Relaxed structures from a DFT study of Sc on Mo's site at the ⟨100⟩ edge dislocation in Mo (Im-3m)

They can include metastable forms and reference structures, such as a clean host or a free molecule. Learned potentials proposed many of the starting structures, and made any amorphous part.

The defect in the dipole's cell (Mo587Sc), relaxed in PBEsol with the first 382 atoms held:
588
Lattice="33.1361 0 0 0.0801 30.9729 2.2131 0 0 8.8525" pbc="T T T"
Mo 2.434 0.115 2.214
Mo 15.677 0.063 2.215
Mo 5.752 0.269 2.214
Mo 12.323 0.321 2.215
Mo 9.05 0.395 2.215
Mo 23.997 1.814 2.214
Mo 20.755 1.873 2.214
Mo 27.247 1.895 2.215
Mo 30.522 2.029 2.214
Mo 17.471 2.063 2.214
Mo 0.67 2.172 2.214
Mo 3.99 2.324 2.214
Mo 14.122 2.3 2.215
Mo 7.349 2.524 2.214
Mo 10.694 2.629 2.215
Mo 22.416 4.029 2.215
Mo 25.617 4.036 2.215
Mo 19.206 4.133 2.215
Mo 28.83 4.128 2.214
Mo 15.973 4.303 2.215
Mo 32.056 4.253 2.214
Mo 2.166 4.386 2.214
Mo 5.458 4.538 2.214
Mo 12.685 4.525 2.216
Mo 8.857 4.796 2.215
Mo 24.039 6.228 2.215
Mo 20.884 6.273 2.215
Mo 27.196 6.273 2.215
Mo 17.724 6.394 2.215
Mo 30.359 6.372 2.214
Mo 0.39 6.494 2.215
Mo 3.573 6.622 2.215
Mo 11.289 6.626 2.218
Mo 14.548 6.554 2.215
Mo 6.757 6.777 2.215
Mo 19.416 8.543 2.215
Mo 22.511 8.459 2.215
Mo 25.614 8.457 2.215
Mo 28.721 8.528 2.214
Mo 31.82 8.642 2.214
Mo 16.344 8.687 2.215
Mo 1.76 8.773 2.214
Mo 13.34 8.846 2.216
Mo 4.787 8.926 2.214
Mo 7.712 9.121 2.216
Mo 10.466 9.086 2.216
Mo 21.018 10.728 2.215
Mo 24.078 10.677 2.214
Mo 27.144 10.715 2.214
Mo 30.202 10.817 2.214
Mo 17.98 10.856 2.215
Mo 0.104 10.951 2.214
Mo 14.979 11.032 2.215
Mo 3.113 11.105 2.214
Mo 12.019 11.245 2.215
Mo 6.087 11.284 2.215
Mo 9.059 11.44 2.216
Mo 31.664 13.139 2.214
Mo 16.539 13.212 2.215
Mo 1.531 13.295 2.214
Mo 13.554 13.409 2.215
Mo 4.524 13.46 2.214
Mo 7.526 13.598 2.215
Mo 10.556 13.59 2.215
Mo 33.128 15.487 2.214
Mo 2.993 15.645 2.214
Mo 15.066 15.583 2.214
Mo 6.005 15.781 2.215
Mo 9.036 15.83 2.215
Mo 12.066 15.757 2.214
Mo 1.456 17.835 2.215
Mo 13.58 17.935 2.214
Mo 4.477 17.969 2.215
Mo 10.555 18.044 2.214
Mo 7.514 18.054 2.215
Mo 2.918 20.157 2.215
Mo 12.102 20.246 2.214
Mo 5.977 20.26 2.215
Mo 9.043 20.297 2.214
Mo 4.4 22.446 2.214
Mo 7.506 22.517 2.214
Mo 10.61 22.515 2.213
Mo 2.761 24.602 2.214
Mo 5.925 24.702 2.214
Mo 9.081 24.747 2.214
Mo 12.236 24.702 2.214
Mo 1.064 26.721 2.214
Mo 4.29 26.847 2.214
Mo 13.915 26.841 2.214
Mo 7.504 26.938 2.214
Mo 10.705 26.945 2.214
Mo 32.45 28.802 2.214
Mo 2.599 28.945 2.214
Mo 15.65 28.911 2.214
Mo 5.874 29.08 2.214
Mo 12.366 29.101 2.214
Mo 9.124 29.161 2.214
Mo 17.444 30.911 2.214
Mo 30.687 30.859 2.214
Mo 0.778 0.038 4.427
Mo 4.091 0.192 4.427
Mo 13.983 0.196 4.428
Mo 7.407 0.346 4.428
Mo 10.68 0.395 4.428
Mo 22.375 1.824 4.427
Mo 25.617 1.842 4.427
Mo 19.115 1.961 4.427
Mo 28.881 1.958 4.428
Mo 32.161 2.1 4.427
Mo 2.322 2.247 4.427
Mo 15.801 2.174 4.428
Mo 5.661 2.414 4.427
Mo 12.339 2.514 4.428
Mo 9 2.595 4.428
Mo 24.013 4.018 4.428
Mo 20.811 4.069 4.428
Mo 27.222 4.077 4.428
Mo 17.583 4.215 4.428
Mo 30.44 4.188 4.428
Mo 0.538 4.319 4.428
Mo 14.342 4.405 4.428
Mo 3.791 4.456 4.427
Mo 7.144 4.661 4.428
Mo 10.455 4.899 4.429
Mo 22.459 6.238 4.428
Mo 25.615 6.241 4.428
Mo 19.301 6.326 4.428
Mo 28.774 6.317 4.427
Mo 31.938 6.432 4.428
Mo 16.128 6.475 4.428
Mo 1.97 6.557 4.427
Mo 12.932 6.615 4.43
Mo 5.148 6.69 4.428
Mo 8.415 6.878 4.427
Mo 24.06 8.447 4.428
Mo 20.96 8.493 4.428
Mo 27.167 8.486 4.428
Mo 17.872 8.609 4.428
Mo 30.271 8.582 4.427
Mo 0.225 8.705 4.427
Mo 3.281 8.844 4.428
Mo 14.824 8.769 4.429
Mo 11.86 8.926 4.429
Mo 6.259 9.002 4.428
Mo 9.098 9.301 4.43
Mo 22.546 10.692 4.428
Mo 25.611 10.685 4.427
Mo 19.496 10.786 4.428
Mo 28.675 10.76 4.427
Mo 16.474 10.94 4.428
Mo 31.725 10.88 4.427
Mo 1.613 11.026 4.427
Mo 13.495 11.123 4.428
Mo 4.602 11.191 4.428
Mo 7.555 11.398 4.428
Mo 10.557 11.389 4.429
Mo 0.031 13.216 4.427
Mo 15.046 13.31 4.428
Mo 3.028 13.378 4.427
Mo 6.022 13.54 4.428
Mo 12.062 13.508 4.428
Mo 9.043 13.622 4.428
Mo 1.492 15.567 4.427
Mo 4.498 15.715 4.428
Mo 13.567 15.676 4.427
Mo 7.518 15.821 4.428
Mo 10.553 15.811 4.428
Mo 2.965 17.906 4.428
Mo 5.994 18.022 4.428
Mo 12.071 18.002 4.427
Mo 9.035 18.062 4.428
Mo 4.446 20.214 4.428
Mo 7.51 20.289 4.427
Mo 10.575 20.283 4.427
Mo 2.85 22.392 4.428
Mo 5.954 22.488 4.427
Mo 9.06 22.527 4.427
Mo 12.161 22.481 4.427
Mo 4.346 24.657 4.427
Mo 7.506 24.734 4.427
Mo 10.661 24.736 4.427
Mo 2.68 26.786 4.427
Mo 5.898 26.898 4.427
Mo 12.31 26.905 4.427
Mo 9.107 26.956 4.427
Mo 0.96 28.874 4.427
Mo 4.24 29.016 4.427
Mo 14.005 29.014 4.428
Mo 7.503 29.132 4.427
Mo 10.745 29.151 4.428
Mo 32.342 30.936 4.427
Mo 2.434 0.115 6.641
Mo 15.677 0.063 6.641
Mo 5.753 0.269 6.64
Mo 12.323 0.321 6.641
Mo 9.05 0.395 6.641
Mo 23.997 1.814 6.641
Mo 20.755 1.873 6.64
Mo 27.247 1.895 6.641
Mo 30.522 2.029 6.641
Mo 17.471 2.063 6.641
Mo 0.67 2.172 6.641
Mo 3.99 2.324 6.64
Mo 14.122 2.3 6.641
Mo 7.349 2.524 6.641
Mo 10.694 2.629 6.641
Mo 22.416 4.029 6.641
Mo 25.617 4.036 6.641
Mo 19.206 4.133 6.641
Mo 28.83 4.128 6.641
Mo 15.973 4.303 6.641
Mo 32.056 4.253 6.641
Mo 2.166 4.386 6.641
Mo 5.458 4.538 6.64
Mo 12.685 4.525 6.642
Mo 8.857 4.797 6.641
Mo 24.039 6.228 6.641
Mo 20.884 6.273 6.641
Mo 27.196 6.273 6.641
Mo 17.724 6.394 6.641
Mo 30.359 6.372 6.64
Mo 0.39 6.494 6.641
Mo 3.573 6.622 6.641
Mo 11.289 6.626 6.643
Mo 14.548 6.554 6.642
Mo 6.757 6.777 6.641
Mo 19.416 8.543 6.641
Mo 22.511 8.459 6.641
Mo 25.614 8.457 6.641
Mo 28.721 8.528 6.641
Mo 31.82 8.642 6.64
Mo 16.344 8.687 6.642
Mo 1.76 8.773 6.64
Mo 13.34 8.846 6.643
Mo 4.787 8.926 6.641
Mo 7.712 9.121 6.642
Mo 10.466 9.086 6.643
Mo 21.018 10.728 6.641
Mo 24.078 10.677 6.641
Mo 27.144 10.715 6.64
Mo 30.202 10.817 6.64
Mo 17.98 10.856 6.641
Mo 0.104 10.951 6.64
Mo 14.979 11.032 6.641
Mo 3.113 11.105 6.64
Mo 12.019 11.245 6.641
Mo 6.087 11.284 6.641
Mo 9.059 11.44 6.642
Mo 31.664 13.139 6.64
Mo 16.539 13.212 6.641
Mo 1.531 13.295 6.64
Mo 13.554 13.409 6.641
Mo 4.524 13.46 6.64
Mo 7.526 13.598 6.641
Mo 10.556 13.59 6.641
Mo 33.128 15.487 6.64
Mo 2.993 15.645 6.641
Mo 15.066 15.583 6.64
Mo 6.005 15.781 6.641
Mo 9.036 15.83 6.641
Mo 12.066 15.757 6.641
Mo 1.456 17.835 6.641
Mo 13.58 17.935 6.64
Mo 4.477 17.969 6.641
Mo 10.555 18.044 6.64
Mo 7.514 18.054 6.641
Mo 2.918 20.157 6.641
Mo 12.102 20.246 6.64
Mo 5.977 20.26 6.641
Mo 9.043 20.297 6.64
Mo 4.4 22.446 6.641
Mo 7.506 22.517 6.64
Mo 10.61 22.515 6.64
Mo 2.761 24.602 6.641
Mo 5.925 24.702 6.64
Mo 9.081 24.747 6.64
Mo 12.236 24.702 6.64
Mo 1.064 26.721 6.64
Mo 4.29 26.847 6.64
Mo 13.915 26.841 6.64
Mo 7.504 26.938 6.64
Mo 10.705 26.945 6.64
Mo 32.45 28.802 6.641
Mo 2.599 28.945 6.64
Mo 15.65 28.911 6.64
Mo 5.874 29.08 6.64
Mo 12.366 29.101 6.641
Mo 9.124 29.161 6.64
Mo 17.444 30.911 6.64
Mo 30.687 30.859 6.641
Mo 0.778 0.038 8.854
Mo 4.091 0.192 8.854
Mo 13.983 0.196 8.854
Mo 7.407 0.346 8.854
Mo 10.68 0.395 8.855
Mo 22.375 1.824 8.854
Mo 25.617 1.842 8.854
Mo 19.115 1.961 8.854
Mo 28.881 1.958 8.855
Mo 32.161 2.1 8.854
Mo 2.322 2.247 8.854
Mo 15.801 2.174 8.855
Mo 5.661 2.414 8.854
Mo 12.339 2.514 8.855
Mo 9 2.595 8.855
Mo 24.013 4.018 8.855
Mo 20.811 4.069 8.854
Mo 27.222 4.077 8.854
Mo 17.583 4.215 8.854
Mo 30.44 4.188 8.854
Mo 0.538 4.319 8.854
Mo 14.341 4.405 8.855
Mo 3.791 4.456 8.854
Mo 7.144 4.661 8.855
Mo 10.456 4.897 8.856
Mo 22.459 6.238 8.855
Mo 25.615 6.241 8.855
Mo 19.301 6.326 8.855
Mo 28.774 6.317 8.854
Mo 31.938 6.432 8.855
Mo 16.128 6.475 8.855
Mo 1.97 6.557 8.854
Mo 12.932 6.615 8.857
Mo 5.148 6.69 8.855
Mo 8.415 6.878 8.854
Mo 24.06 8.447 8.855
Mo 20.96 8.493 8.855
Mo 27.167 8.486 8.854
Mo 17.872 8.609 8.855
Mo 30.271 8.582 8.854
Mo 0.225 8.705 8.854
Mo 3.281 8.844 8.854
Mo 14.824 8.769 8.856
Mo 11.86 8.926 8.856
Mo 6.259 9.002 8.855
Mo 9.098 9.301 8.856
Mo 22.546 10.692 8.854
Mo 25.611 10.685 8.854
Mo 19.496 10.786 8.855
Mo 28.675 10.76 8.854
Mo 16.474 10.94 8.855
Mo 31.725 10.88 8.854
Mo 1.613 11.026 8.854
Mo 13.495 11.123 8.855
Mo 4.602 11.192 8.854
Mo 7.555 11.398 8.854
Mo 10.557 11.389 8.855
Mo 0.031 13.216 8.854
Mo 15.046 13.31 8.855
Mo 3.028 13.378 8.854
Mo 6.022 13.54 8.855
Mo 12.062 13.508 8.855
Mo 9.043 13.622 8.855
Mo 1.492 15.567 8.854
Mo 4.498 15.715 8.855
Mo 13.567 15.676 8.854
Mo 7.518 15.821 8.855
Mo 10.553 15.811 8.854
Mo 2.965 17.906 8.854
Mo 5.994 18.022 8.855
Mo 12.071 18.002 8.854
Mo 9.035 18.062 8.854
Mo 4.446 20.214 8.854
Mo 7.51 20.289 8.854
Mo 10.575 20.283 8.854
Mo 2.85 22.392 8.854
Mo 5.954 22.488 8.854
Mo 9.06 22.527 8.854
Mo 12.161 22.481 8.854
Mo 4.346 24.657 8.854
Mo 7.506 24.734 8.854
Mo 10.661 24.736 8.853
Mo 2.68 26.786 8.854
Mo 5.898 26.898 8.854
Mo 12.31 26.905 8.854
Mo 9.107 26.956 8.854
Mo 0.96 28.874 8.854
Mo 4.24 29.016 8.854
Mo 14.005 29.014 8.854
Mo 7.503 29.132 8.854
Mo 10.745 29.151 8.854
Mo 32.342 30.936 8.854
Mo 22.571 12.927 2.214
Mo 25.611 12.925 2.213
Mo 19.542 13.03 2.215
Mo 28.645 13.008 2.215
Mo 24.091 15.146 2.214
Mo 21.06 15.208 2.211
Mo 27.116 15.209 2.21
Mo 30.126 15.336 2.215
Mo 18.055 15.376 2.215
Mo 22.571 17.373 2.214
Mo 25.591 17.394 2.217
Mo 19.562 17.535 2.211
Mo 28.59 17.528 2.212
Mo 31.586 17.681 2.214
Mo 16.576 17.75 2.214
Mo 24.067 19.567 2.195
Mo 21.08 19.661 2.219
Mo 27.027 19.717 2.216
Mo 18.124 19.917 2.213
Mo 30.001 19.876 2.212
Mo 33.013 20.023 2.216
Mo 15.132 20.114 2.215
Mo 19.746 22.087 2.207
Mo 28.334 22.067 2.204
Mo 31.359 22.201 2.213
Mo 1.302 22.329 2.215
Mo 16.758 22.281 2.213
Mo 13.7 22.432 2.214
Mo 21.809 24.173 2.197
Mo 26.343 24.263 2.211
Mo 18.572 24.404 2.212
Mo 29.56 24.352 2.213
Mo 32.734 24.476 2.215
Mo 15.398 24.582 2.214
Mo 23.866 26.071 2.191
Mo 20.515 26.401 2.218
Mo 27.732 26.448 2.224
Mo 30.97 26.587 2.215
Mo 17.171 26.663 2.214
Mo 22.376 28.412 2.215
Mo 25.719 28.397 2.211
Mo 19.018 28.665 2.214
Mo 29.155 28.661 2.221
Mo 24.071 30.568 2.213
Mo 20.788 30.682 2.215
Mo 27.354 30.697 2.22
Mo 22.602 21.764 2.266
Mo 25.41 21.902 2.262
Mo 24.09 12.912 4.427
Mo 21.054 12.97 4.428
Mo 27.128 12.961 4.427
Mo 18.037 13.111 4.428
Mo 30.155 13.071 4.427
Mo 22.574 15.158 4.427
Mo 25.607 15.159 4.427
Mo 19.555 15.279 4.428
Mo 28.623 15.268 4.427
Mo 31.627 15.41 4.427
Mo 16.559 15.479 4.427
Mo 21.058 17.437 4.427
Mo 24.082 17.361 4.427
Mo 27.096 17.452 4.427
Mo 18.068 17.641 4.427
Mo 30.089 17.604 4.428
Mo 33.087 17.759 4.428
Mo 15.081 17.851 4.427
Mo 22.571 19.544 4.426
Mo 25.551 19.6 4.427
Mo 19.611 19.804 4.427
Mo 28.508 19.795 4.427
Mo 16.636 20.024 4.427
Mo 31.501 19.951 4.428
Mo 1.394 20.092 4.428
Mo 13.62 20.188 4.427
Mo 24.009 21.745 4.427
Mo 21.224 21.955 4.426
Mo 26.849 21.997 4.427
Mo 29.825 22.133 4.427
Mo 18.28 22.18 4.426
Mo 32.89 22.267 4.428
Mo 15.241 22.365 4.426
Mo 24.677 24.236 4.426
Mo 20.179 24.289 4.425
Mo 27.966 24.295 4.427
Mo 31.152 24.415 4.428
Mo 1.183 24.539 4.427
Mo 17 24.497 4.427
Mo 13.821 24.65 4.427
Mo 22.281 26.216 4.426
Mo 26.025 26.353 4.427
Mo 18.841 26.549 4.426
Mo 29.357 26.522 4.427
Mo 32.593 26.653 4.427
Mo 15.546 26.76 4.427
Mo 24.077 28.334 4.427
Mo 20.727 28.52 4.426
Mo 27.468 28.561 4.428
Mo 30.81 28.731 4.428
Mo 17.335 28.791 4.427
Mo 22.44 30.6 4.427
Mo 25.705 30.604 4.427
Mo 19.122 30.789 4.427
Mo 29.021 30.783 4.428
Mo 22.571 12.927 6.641
Mo 25.611 12.925 6.641
Mo 19.542 13.03 6.64
Mo 28.644 13.009 6.639
Mo 24.091 15.145 6.64
Mo 21.06 15.208 6.643
Mo 27.116 15.209 6.643
Mo 30.126 15.337 6.64
Mo 18.055 15.375 6.639
Mo 22.572 17.373 6.639
Mo 25.591 17.393 6.637
Mo 19.562 17.534 6.642
Mo 28.59 17.528 6.643
Mo 31.586 17.681 6.641
Mo 16.576 17.751 6.64
Mo 21.08 19.661 6.634
Mo 27.026 19.717 6.638
Mo 18.124 19.918 6.64
Mo 30.001 19.876 6.643
Mo 33.013 20.023 6.64
Mo 15.132 20.114 6.639
Mo 22.602 21.762 6.586
Mo 25.409 21.904 6.592
Mo 19.746 22.088 6.644
Mo 28.333 22.066 6.649
Mo 31.359 22.2 6.642
Mo 1.302 22.33 6.64
Mo 16.758 22.28 6.64
Mo 13.7 22.432 6.64
Mo 26.344 24.264 6.643
Mo 18.571 24.404 6.64
Mo 29.561 24.352 6.641
Mo 32.734 24.476 6.639
Mo 15.398 24.581 6.639
Mo 20.515 26.402 6.634
Mo 27.733 26.449 6.631
Mo 30.97 26.587 6.639
Mo 17.171 26.663 6.639
Mo 22.376 28.412 6.639
Mo 25.719 28.397 6.644
Mo 19.018 28.665 6.639
Mo 29.155 28.661 6.635
Mo 24.072 30.568 6.642
Mo 20.788 30.682 6.638
Mo 27.354 30.697 6.636
Mo 24.067 19.567 6.659
Mo 21.81 24.174 6.653
Mo 23.865 26.069 6.663
Mo 24.709 24.519 8.849
Mo 24.091 12.914 8.853
Mo 21.054 12.968 8.854
Mo 27.129 12.959 8.853
Mo 18.037 13.113 8.854
Mo 30.155 13.072 8.853
Mo 22.575 15.162 8.854
Mo 25.607 15.166 8.853
Mo 19.554 15.278 8.854
Mo 28.624 15.266 8.853
Mo 31.629 15.409 8.853
Mo 16.558 15.479 8.854
Mo 24.081 17.36 8.853
Mo 21.065 17.451 8.853
Mo 27.086 17.468 8.853
Mo 18.07 17.639 8.853
Mo 30.084 17.604 8.854
Mo 33.086 17.76 8.854
Mo 15.081 17.851 8.853
Mo 22.569 19.575 8.853
Mo 25.544 19.627 8.853
Mo 19.599 19.802 8.853
Mo 28.514 19.797 8.854
Mo 31.504 19.95 8.854
Mo 16.632 20.024 8.853
Mo 1.395 20.092 8.854
Mo 13.62 20.187 8.853
Mo 21.207 21.922 8.853
Sc 23.947 21.974 8.853
Mo 26.82 22.004 8.853
Mo 29.822 22.13 8.854
Mo 18.272 22.179 8.852
Mo 32.89 22.267 8.854
Mo 15.238 22.364 8.853
Mo 20.178 24.285 8.852
Mo 27.991 24.296 8.853
Mo 31.155 24.414 8.854
Mo 1.185 24.539 8.853
Mo 16.999 24.495 8.853
Mo 13.821 24.651 8.853
Mo 22.188 26.24 8.852
Mo 26.139 26.415 8.854
Mo 18.834 26.549 8.853
Mo 29.369 26.528 8.854
Mo 32.596 26.652 8.854
Mo 15.544 26.76 8.853
Mo 24.069 28.332 8.853
Mo 20.707 28.529 8.853
Mo 27.536 28.603 8.854
Mo 30.82 28.733 8.854
Mo 17.333 28.793 8.853
Mo 22.439 30.598 8.854
Mo 25.705 30.604 8.854
Mo 19.12 30.792 8.853
Mo 29.029 30.788 8.854
